First-principles data

Task: estimate the transition-state theory on ωB97M-V//r2SCAN+rVV10 result for the reaction O-SiPh(OMe)2* + H2O → O-SiPh(OH)(OMe)* + MeOH (co-reactant's ligand exchange; following O-H* + SiPh(OMe)3 → O-SiPh(OMe)2* + MeOH; the grafted Si is bonded to one O of the surface) on α-cristobalite SiO2(101) with 4.9 single silanols per nm² (1.63 nm² cell) (remark: r2SCAN+rVV10 missed its lab check on barriers; a higher saddle may lie on the way).
Answer: log rate (base 10, s⁻¹ per free site) with the gas at 1 Torr as the initial state, at 100 °C -7.6, log rate (base 10, s⁻¹ per free site) with the gas at 1 Torr as the initial state, at 200 °C -5.9, log rate (base 10, s⁻¹ per free site) with the gas at 1 Torr as the initial state, at 300 °C -4.8, log rate (base 10, s⁻¹ per free site) with the gas at 1 Torr as the initial state, at 400 °C -4.0, base-10 logarithm of the rate constant (s⁻¹) at 100 °C, with the adsorbed state as the initial state -5.9 and base-10 logarithm of the rate constant (s⁻¹) at 200 °C, with the adsorbed state as the initial state -2.4

Task: estimate the transition-state theory on r2SCAN+rVV10 result for the reaction HfCl4 → HfCl3* + Cl* at a full inhibitor layer of (dimethylamino)trimethylsilane (bound by SiMe3(NMe2) + H* → SiC3H9* + C2H7N; 3.4 per nm²) on a-InGaZnO4 with a surface OH coverage of 6.9 per nm² (1.16 nm² cell, gas at 10 Pa) (remark: not checked against measurements; from a constrained structure, not a true saddle; one patch of a glass that a learned potential made; the slab has a lower form; with estimated vibrations).
Answer: lg(A/s⁻¹) for the forward reaction of the adsorbed reactant, T = 250 °C 10.6 and log10 k_fwd (k_fwd in s⁻¹, adsorbed reactant) at 250 °C -2.5